Simulation summary

clean a-InGaZnO4 slab, surface Ga atom (bonded to 3 O, and to C of the adsorbate; 1.9 Å below the adsorbate-free surface's top heavy atom) beside intact adsorbed hexafluorobutadiene, adsorbed at an areal density of 0.86/nm² by HSE06 ΔSCF on r²SCAN+rVV10 geometries (remark: its lab check passed, but had no case like this; one small patch, and a learned potential made the glass; its calibration, in a metal, may not carry over; a bond of the surface opens) → gallium 2p3/2 ionisation energy referred to the adsorbate-free surface's vacuum level after calibration against a single measured line 1122.98 eV
clean NiSi(010) (Pnma setting, b the shortest axis), Ga atom (in CH3Ga; bonded to C, and to 2 Ni and 2 Si of the surface) of reacted GaMe3 (split into CH3Ga (on Ni and Si) and 2 × CH3 (on Si)), adsorbed at an areal density of 0.89/nm² by PBEsol ΔSCF on r²SCAN+rVV10 geometries (remark: its lab check passed, but had no case like this; the thin slab distorts; the surface is metastable, as it has a lower form; its calibration, in a metal, may not carry over; other products may be lower) → Ga 2p3/2 BE (vs. EF, one-point calibration to experiment) 1116.18 eV
clean GaAs(110), surface Ga atom (bonded to 3 As, and to Cl of the adsorbate; 0.3 Å below the adsorbate-free surface's top heavy atom) beside reacted HCl (split into Cl (on Ga) and H (on As)), adsorbed at an areal density of 0.74/nm² by HSE06 ΔSCF on r²SCAN+rVV10 geometries (remark: its lab check passed, but had no case like this; its calibration, in a metal, may not carry over; other products may be lower) → gallium 2p3/2 ionisation energy referred to the adsorbate-free surface's vacuum level after calibration against a single measured line 1121.57 eV
hydroxylated β-Ga2O3(010) surface with 5.8 terminal and 5.8 bridging OH groups per nm², surface Ga atom (bonded to 4 O; 3.4 Å below the surface's top heavy atom; one of 4 alike) by PBEsol ΔSCF on r²SCAN+rVV10 geometries (remark: its lab check passed, but had no case like this; its calibration, in a metal, may not carry over) → Ga 2p3/2 binding energy (referenced to the vacuum level, calibrated to one measured line) 1122.46 eV
Ir(111), with a quarter layer of O in fcc hollows (2×2), Ga atom (in C2H5Ga; bonded to C, and to O and 2 Ir of the surface) of reacted GaEt3 (split into C2H5Ga (on Ir and O), C2H5 (on O) and C2H5 (on Ir)), coverage 0.98 per nm² by PBEsol ΔSCF on r²SCAN+rVV10 geometries (remark: its lab check passed, but had no case like this; its calibration, in a metal, may not carry over; other products may be lower) → Ga 2p3/2 BE (vs. EF, one-point calibration to experiment) 1116.06 eV
GaN(0001) with 3/4 ML of F (1 ML = one per top-layer Ga atom), surface Ga atom (bonded to F and 3 N; 1.7 Å below the surface's top heavy atom; one of 3 alike) by HSE06 ΔSCF on r²SCAN+rVV10 geometries (remark: its lab check passed, but had no case like this; the slab has an unscreened polarization field; its calibration, in a metal, may not carry over) → Ga 2p3/2 binding energy (referenced to the vacuum level, calibrated to one measured line) 1124.18 eV
clean RuAl(110), Ga atom (in C2H5Ga; bonded to C, and to 2 Ru and 2 Al of the surface) of reacted GaEt3 (split into C2H5Ga (on Al and Ru) and 2 × C2H5 (on Ru)), adsorbed at an areal density of 1.00/nm² by RPBE ΔSCF on r²SCAN+rVV10 geometries (remark: its lab check passed, but had no case like this; its calibration, in a metal, may not carry over; other products may be lower) → Ga 2p3/2 BE (vs. EF, one-point calibration to experiment) 1116.00 eV
gaseous gallium monochloride (GaCl), Ga atom (bonded to Cl), one molecule in free space by HSE06 ΔSCF on r²SCAN+rVV10 geometries (remark: its lab check passed, but lacked some of these elements; its calibration, in a metal, may not carry over) → Ga 2p3/2 binding energy (referenced to the vacuum level, calibrated to one measured line) 1125.44 eV
bare NiAl(110), Ga atom (in Cl2Ga; bonded to 2 Cl, and to 2 Ni of the surface) of reacted GaCl3 (split into Cl2Ga (on Al and Ni) and Cl (on Al and Ni)), coverage 1.08 per nm² by r²SCAN ΔSCF on r²SCAN+rVV10 geometries (remark: its lab check passed, but had no case like this; its calibration, in a metal, may not carry over; other products may be lower) → Ga 2p3/2 BE (vs. EF, one-point calibration to experiment) 1117.20 eV
gaseous chlorodimethylgallium (GaMe2Cl), Ga atom (bonded to 2 C and Cl), isolated molecule by RPBE ΔSCF on r²SCAN+rVV10 geometries (remark: its lab check passed, but lacked some of these elements; its calibration, in a metal, may not carry over) → Ga 2p3/2 binding energy (referenced to the vacuum level, calibrated to one measured line) 1124.02 eV